1. TaP (tantalum monophosphide) [No. 109], freestanding nanowire (growth direction [110], diameter 1.57 nm), 58 atoms/cell, cell formula Ta₂₉P₂₉: r²SCAN (remark: not checked against measurements; partly reconstructed from the ideal cut; magnetic here, unlike the bulk, perhaps spuriously) excess energy with respect to bulk at 0 K 0.626 eV/atom, energy relative to bulk, normalised to the nominal surface area (T = 0 K) 2.50 J/m^2
2. indium aluminum phosphide (InAlP₂) [No. 115], tantalum replacing indium: HSE zero-phonon line (ZPL) for hole capture at q = 0 1.17 eV, relaxation energy for hole capture in charge state 0 0.14 eV, mean phonon energy of the q → q + 1 hole-capture transition with q = 0 37 meV, lower-bound Huang-Rhys factor for capture of a hole by the defect with charge 0 3.8, classical energy barrier for hole capture by multiphonon emission at charge 0 1.86 eV, peak emission energy Eem for hole capture at charge 0 (if radiative) 1.03 eV
3. beta-Si3N4 [P63/m], interstitial Ta, net spin 0 μB at charge -1 and 1 μB at charge -2, in a metastable form at charge -1: r²SCAN (remark: one charge is never the lowest (negative U); a lower electronic state was found; the same atoms are lower as another defect) mass-weighted displacement ΔQ between charge states -1 and -2 1.19 amu^½ Å, largest atomic displacement between the -1 and -2 charge states 0.08 angstrom
4. amorphous oxide with a metal composition of In:Ga:Zn = 1:2:1, O atom (bonded to 2 Ga and 2 Zn at 1.89 to 2.18 Å), non-defective cell, melt-quench realization 8: r²SCAN (remark: such values missed their lab check; a learned potential made the glass) ¹⁷O quadrupole coupling constant (C_Q) 2.82 MHz, electric field gradient asymmetry parameter 0.65
5. bare W(110), band of the symmetric C-H stretch of CH3 bonded to C (2 modes per cell) at the reacting site after the step Ru(dmbd)(CO)3 → Ru(dmbd)(CO)2* + CO* (dmbd = 2,3-dimethylbutadiene), 1.1 nm² cell: rev-vdW-DF2 (remark: such values missed their lab check in r2SCAN+rVV10; the product may have lower forms) harmonic freq. (intensity-weighted avg.) 2919 cm^-1
6. Ga-Zn-O in the amorphous phase (Ga:Zn at. ratio 1:1), O atom (of a hydroxyl; neighbours Ga at 1.87 Å (which has 4 O), Ga at 2.06 Å (5 O); H at 0.972 Å; 0.97 Å from the defect) at interstitial H (charge +1; as a hydroxyl; nearest metals Ga at 2.4 Å, Ga at 2.4 Å, Ga at 2.9 Å, Ga at 3.1 Å and Ga at 3.7 Å), 1 eV broadening applied, energy calibrant: measured ZnO peak: r²SCAN with a full core hole (remark: such values missed their lab check; a learned potential made the glass) O K-edge absorption threshold (taken at a cross-section of 0.25 Mb) 533.93 eV, O K-edge XAS intensity-weighted average energy (IWAE, 528–548 eV) 539.33 eV, O K-edge XAS peak position (1st of 2 peaks) 536.7 eV, O K-edge XAS peak position (peak 2 of 2) 542.3 eV
7. H interstitial in the interfacial region of amorphous SiO₂ on the (2̄01) surface of β-Ga₂O₃, on the a-SiO₂ side, 5.9 Å from interface 2, bonds: 1 O at charge +1, 1 Si at charge -1: HISS (remark: one site in one model; includes a wider rearrangement of the stack; not converged with the cell's size; its depth differs with its charge; the same calculation in HSE06 missed its lab check) (+1/-1) charge transition level above the VBM of β-Ga₂O₃ 4.03 eV
8. α-quartz GeO2 [P3121], Co migration by the interstitial mechanism, path: the lowest for long-range travel along one line, charge +2: GGA-PBEsol (remark: a rival form or path lies close; the supercell may bias an open shell's anisotropy; not checked against measurements) ∂Em/∂ε_biax in the (001) plane, tensile strain positive -8 meV/%, lower limit over orientations of the slope of hopping barrier versus tensile strain, uniaxial loading along [100] -20 meV/%, upper limit over orientations of the slope of hopping barrier versus tensile strain, uniaxial loading along [100] 31 meV/%
9. reaction star-C4* → CCC* + C* on Al/Co-terminated CoAl(110), star-C4: three bare carbon atoms around a fourth: r²SCAN+rVV10//rev-vdW-DF2 (remark: not checked against measurements; the energy of spin polarization is rev-vdW-DF2's; the program warned about an electronic state; the slab's lower magnetic state isn't used) ΔEr (each adsorbed species calculated separately) -1.53 eV
10. non-polar orthorhombic (Pbcn) HfO2 with uncompensated vacancies on 1.56% of the O sites, clamped to the polar phase's (001) plane at 0% biaxial strain, in its own lowest orientation, Hf32O63 cell: r²SCAN+rVV10 Hf effective coordination number 5.8, mean bond length around Hf 2.091 angstrom, O effective coordination number 2.9, mean bond length around O 2.091 angstrom
11. wurtzite gallium mononitride, tantalum replacing gallium, charge +1, spin 1/2, about Cs symmetry, nucleus: Ta with 4 N at 1.98 to 2.05 Å, part of the defect and with the most spin: DD-PBE0 on HSE06 geometries atomic spin population (Voronoi partitioning) 0.673 electrons
12. Ga-Zn-O in the amorphous phase (Ga:Zn at. ratio 5:1), O atom (of a hydroxyl; neighbours Ga at 1.88 Å (which has 4 O), Ga at 1.91 Å (5 O); H at 0.997 Å; 1.0 Å from the defect) at interstitial H (charge +1; as a hydroxyl; nearest metals Ga at 2.5 Å, Ga at 2.6 Å, Ga at 2.6 Å, Ga at 2.7 Å and Ga at 3.3 Å): r²SCAN ΔSCF (remark: a learned potential made the glass; includes a lasting rearrangement of the glass; without the cell's charged background, about 0.2 eV higher per unit of positive charge) O 1s XPS binding energy shift vs. the mean over O atoms in the defect-free film 1.03 eV